(001)-oriented monoclinic Ba2Sr8Mg surface (No. 12), d_slab = 8.7 Å / HSE12s / calculated VBM–CBM gap 0.00 eV
tetragonal YNi4Sb2 (No. 136) / OFR2 (remark: doubtful: it includes the strain energy of another functional's geometry) / E_f -0.42 eV atom⁻¹
hexagonal TaVGe (No. 189) / DFT-PBEsol / density of states within about 0.4 eV of the Fermi energy 0.755 states/eV per atom / spin polarization P close to the Fermi level -14.79 % / largest local spin magnetic moment μ_spin 0.889 μ_B
(11-20)-oriented rhombohedral Hf3ZrN3 surface (No. 160), d_slab = 4.8 Å / SevenNet-0 (machine-learned potential) / γ_surf 1.80 J m-2
(001)-oriented orthorhombic BiAlO3 surface (No. 54), d_slab = 19.6 Å / SOGGA / ionization energy 5.42 eV
monoclinic In2Ga2AlN5 (No. 8), neutral interstitial Ga, 30-atom supercell, referenced to the pure elements / vdW-DF-cx (remark: doubtful: it includes the strain energy of another functional's geometry) / E_f 6.55 eV
(10-10)-oriented hexagonal Ir2B3 surface (No. 194), d_slab = 8.0 Å / DFT-r2SCAN / γ_surf 1.78 J m-2
tetragonal LaY4Ag (No. 123), Ag-site Cd, substituted fraction x = 1/4 / rev-vdW-DF2 / density of states within about 0.4 eV of the Fermi energy 1.496 states/eV per atom
Y2IrNi (P4/mmm) / DFT-HSE06 / density of states within about 0.4 eV of the Fermi energy 0.426 states/eV per atom
triclinic InGa7TeSe7 (No. 1), neutral vacancy on the Ga sublattice (site 3 of 7), 32-atom supercell, referenced to the pure elements / rev-vdW-DF2 / E_f 2.27 eV
Mg3Pt2PdGa3 (P-62m), (10-10) surface, 6.0 Å film / DFT-PBEsol / γ_surf 1.39 J m-2
(100)-oriented orthorhombic ordered Cd0.2Zn0.8S surface (No. 44), d_slab = 7.7 Å / r²SCAN+D4 / γ_surf 0.62 J m-2
monoclinic Pb2HgSnTe4 (No. 10) / DFT-PBEsol / cell volume per atom 31.0 Å3/atom
hexagonal UIrSn (No. 189) / DFT-r2SCAN / density of states within about 0.4 eV of the Fermi energy 0.869 states/eV per atom / spin polarization P close to the Fermi level 66.06 % / largest local spin magnetic moment μ_spin 2.171 μ_B
β-TcCl3, freestanding sheet, 1 layer thick / rVV10 / work function φ 5.54 eV
TiSSe, Cl substituting for S in a sheet, 1 in 12 / DFT-PBEsol (remark: doubtful) / work function φ 5.36 eV